Crystal & Space group & System & Theory & Remark & Surface energy [J/m²] \\
\hline
(11-20) ZnV$_{2}$N surface & R-3m & 8.6 Å thick & r2SCAN & - & 2.4 \\
(110) HgCaSrAs$_{2}$ surface & Cmc2$_{1}$ & 12.7 Å thick & PBEsol & - & 0.9 \\
(110) AlZn surface & P4/mmm & 11.9 Å thick & SevenNet-l3i5 (machine-learned potential) & - & 0.7 \\
(100) Rh$_{2}$UGe$_{2}$ surface & P4/nmm & 8.3 Å thick & rev-vdW-DF2 & not the ground state; doubtful: it includes the strain energy of another functional's geometry & 1.4 \\
(110) CuPd$_{2}$Ta surface & P4/mmm & 8.0 Å thick & HSE06 & doubtful: it includes the strain energy of another functional's geometry & 1.9 \\
(010) NiPS surface & P2$_{1}$/c & 10.9 Å thick & r2SCAN+rVV10 & - & 0.7 \\
(100) HfScMg surface & P4/nmm & 7.9 Å thick & HSE06 & doubtful: it includes the strain energy of another functional's geometry & 1.4 \\
(100) ScSmSi surface & I4/mmm & 8.5 Å thick & PET-OMat-S (machine-learned potential) & - & 1.0 \\
(100) GaIn$_{4}$P$_{4}$Sb surface & Imm2 & 6.3 Å thick & HSE06 & doubtful: it includes the strain energy of another functional's geometry & 0.6 \\
(100) MoNb surface & P4/nmm & 9.0 Å thick & HSEsol & doubtful: it includes the strain energy of another functional's geometry & 3.0 \\
Zr4Cu3 & I4/mmm & (100) surface, 8.0 Å film & MACE-MPA-0 (machine-learned potential) & - & 1.7 \\
(10-10) Al$_{5}$Ni surface & P-3m1 & 9.8 Å thick & LDA & doubtful: it includes the strain energy of another functional's geometry & 1.2 \\
(001) CdNaAs surface & Pnma & 12.0 Å thick & HSE06 & doubtful: it includes the strain energy of another functional's geometry & 0.5 \\
(110) NiMg$_{5}$ surface & P4/mmm & 8.8 Å thick & PBEsol & - & 0.9 \\
(100) ScSbTe surface & Pnma & 15.0 Å thick & r2SCAN & - & 0.9 \\
BeHg3S4 & I-42m & (100) surface, 14.0 Å film & PBEsol & - & 0.6 \\